Simulation summary

Crystal & Symmetry & Theory & Optical reflectivity R at 450 nm [%] & Optical reflectivity R at 550 nm [%] & Optical reflectivity R at 633 nm [%] & Optical reflectivity R at 650 nm [%] \\
\hline
AlCu & No. 191 & r2SCAN meta-GGA & 52 & 53 & 63 & 66 \\